First-principles data

According to r2SCAN meta-GGA, orthorhombic Ca2Cu2Ga (Immm, #71) has a phonon-limited resistivity along the most conductive direction at 300 K of 11.24 uOhm cm.
According to DFT (PBEsol), tetragonal Zr3FeCo8 (P-4m2, #115) has a phonon-limited resistivity along the most conductive direction at 300 K of 52.48 uOhm cm, an average current spin polarisation with electron–phonon scattering alone of 70 %, an unsigned mean current spin polarisation with phonon scattering alone of 70 % and a maximum spin polarization of the phonon-limited current over all directions of 71 %.
At the DFT (PBEsol) level, Sc3GaO (Pm-3m) shows a phonon-limited resistivity along the most conductive direction at 300 K of 26.38 uOhm cm, a resistivity anisotropy ρ_max/ρ_min of 1.00, a phonon-limited electrical resistivity at 77 K from the Ziman formula of 2.68 uOhm cm, a phonon-limited TCR at 300 K of 0.399 % per K, an electron momentum relaxation time at 300 K (Drude model) of 13.7 fs and a ħω_p (PBEsol) of 3.68 eV.
According to DFT (PBEsol), orthorhombic Mn5Co6Al (Cmmm, #65) has a phonon-limited resistivity along the most conductive direction at 300 K of 25.79 uOhm cm.
According to r2SCAN meta-GGA, LiMgIn (Cmcm) (spin-orbit: if heavy) has a phonon-limited resistivity along the most conductive direction at 300 K of 11.12 uOhm cm, a resistivity anisotropy ρ_max/ρ_min of 1.14, a phonon contribution to the resistivity at 77 K from Ziman's formula with the r2SCAN functional and any spin-orbit coupling (SOC) correction of 2.22 uOhm cm, a temperature coefficient of the phonon-limited resistivity at 300 K (r2SCAN, with any spin-orbit correction) of 0.357 % per K, a Drude relaxation time at 300 K (r2SCAN, with any spin-orbit correction) of 9.4 fs and a plasma frequency ω_p (r²SCAN, with any spin-orbit correction) of 6.58 eV.
According to DFT (PBEsol), Sm2Pd4Ga3 (Cmce) has a phonon-limited resistivity along the most conductive direction at 300 K of 87.49 uOhm cm, a resistivity anisotropy ρ_max/ρ_min of 1.06, a phonon-limited electrical resistivity at 77 K from the Ziman formula of 18.51 uOhm cm, a phonon-limited TCR at 300 K of 0.346 % per K, an electron momentum relaxation time at 300 K (Drude model) of 5.8 fs and a ħω_p (PBEsol) of 3.04 eV.
According to DFT (PBEsol), tetragonal LaIrAs (I4_1md, #109) has a phonon-limited resistivity along the most conductive direction at 300 K of 131.48 uOhm cm, a resistivity anisotropy ρ_max/ρ_min of 1.02, a phonon-limited electrical resistivity at 77 K from the Ziman formula of 28.81 uOhm cm, a phonon-limited TCR at 300 K of 0.343 % per K, an electron momentum relaxation time at 300 K (Drude model) of 4.2 fs and a ħω_p (PBEsol) of 2.98 eV.
According to r2SCAN meta-GGA, tetragonal Pr3Ni2B2N3 (I4/mmm, #139) has a phonon-limited resistivity along the most conductive direction at 300 K of 41.45 uOhm cm.